Cd$_{2}$ZrO$_{4}$ (space group Pbam, No. 55) was studied in SevenNet-l3i5 (machine-learned potential), where its arithmetic mean of the Voigt and Reuss shear moduli equals 40.44 GPa, its E$_{VRH}$ equals 106.9 GPa, its Poisson's ratio (Hill) equals 0.322, its longitudinal wave velocity of the polycrystalline aggregate equals 4.821 km/s, its transverse acoustic velocity v$_{T}$ in polycrystalline form equals 2.472 km/s and its elastic-constant Debye temperature T$_{D}$ equals 345.1 K.